r²SCAN predicts that ordered W0.25Mo0.75N in Cmc21 has a magnetic moment per atom of 0.00 Bohr magnetons per atom.
r2SCAN+rVV10 gives RbSbOF4 in P21/m a magnetic moment per atom of 0.00 Bohr magnetons per atom.
r²SCAN gives AsScSe in P4/nmm a magnetic moment per atom of 0.00 Bohr magnetons per atom.
r²SCAN predicts that the Cu-Sn compound Cu5Sn4 in Pmm2 has a magnetic moment per atom of 0.00 Bohr magnetons per atom.
r2SCAN+rVV10 gives the sodium bismuth aluminum telluride NaBi12AlTe21 in P3 a magnetic moment per atom of 0.00 Bohr magnetons per atom.
r2SCAN+rVV10 gives GaITe in Pnnm a magnetic moment per atom of 0.00 Bohr magnetons per atom.
r²SCAN predicts that the lead uranium oxide PbUO4 in Cmmm has a magnetic moment per atom of 0.00 Bohr magnetons per atom.
r²SCAN gives the magnesium rhodium antimonide Mg2RhSb in F-43m a magnetic moment per atom of 0.00 Bohr magnetons per atom.